First-principles data

Crystal & Space group & Case & Functional & E_surf [J m⁻²] \\
\hline
K5Hf12N18 & P2/m & (101) surface & DFT-r2SCAN & 1.16 \\
ordered Sn0.0625Ge0.5625Si0.375 & F-43m & (100)-oriented surface & DFT-r2SCAN & 1.22 \\